{"compound": "CoNi3Al4", "space_group": "Pmmm, #47", "method": "r²SCAN", "lattice constant a [Å]": 2.818, "lattice constant b [Å]": 4.056, "lattice constant c [Å]": 8.120, "density [g/cm³]": 6.136, "mean distance to the nearest neighbour [Å]": 2.460, "shortest distance from Al to its first shell of neighbours [Å]": 2.453}
{"compound": "CTe2", "space_group": "Pbcn", "system": "+1.6% biaxial strain in the (001) plane", "method": "HSE06+D3", "remark": "doubtful", "electron effective mass [electron masses]": 0.78}
{"compound": "TiRuAl5", "space_group": "P4/mmm, #123", "system": "biaxial ε_∥ = -1%, (001) plane", "method": "GGA-PBEsol", "volume [Å³ per atom]": 15.7}
{"compound": "Sn3CuNi2", "space_group": "R-3c", "method": "rMS-RPBEl", "density of states within about 0.4 eV of the Fermi level [states/eV per atom]": 0.464}
{"compound": "C10H4Br2N4S4", "space_group": "P21/c", "system": "at 3 GPa", "method": "r2SCAN+D3(BJ)", "computed band gap [eV]": 1.34}
{"compound": "LaMoN3", "space_group": "P21/m, #11", "system": "biaxial ε_∥ = -1%, (001) plane", "method": "GGA-PBEsol", "volume [Å³ per atom]": 16.4}
{"compound": "SrAu2Se2", "space_group": "C2/c, #15", "method": "DD-r2SCANH", "computed smallest direct gap [eV]": 1.415}
{"compound": "SrCo4P3", "space_group": "P4/mmm", "method": "r²SCAN", "density [g/cm³]": 6.071, "mean distance to the nearest neighbour [Å]": 2.301, "lattice constant a [Å]": 3.652, "lattice constant c [Å]": 8.536, "mean distance from the Co site to its 4 nearest neighbours [Å]": 2.204}
{"compound": "Zr2Ir2Al3Ga", "space_group": "Cm, #8", "system": "biaxial ε_∥ = +1%, (010) plane", "method": "GGA-PBEsol", "volume [Å³ per atom]": 16.8}
{"compound": "Ca2SmIr", "space_group": "Cmcm", "method": "SevenNet-0 (machine-learned potential)", "volume [Å³ per atom]": 30.0}
{"compound": "Au4Bi3Sb", "space_group": "I4/mmm", "method": "GGA-PBEsol", "volume [Å³ per atom]": 24.3}
{"compound": "C2H4Se2", "space_group": "Pna21, #33", "method": "rVV10", "volume [Å³ per atom]": 15.0}